DFT results

When In4B4As3Bi5 (space group Pmm2, No. 25) (on the lattice of In4B4As3Sb5) is calculated with PBE+D3, the density of states within about 0.4 eV of the Fermi level is 0.246 states/eV per atom.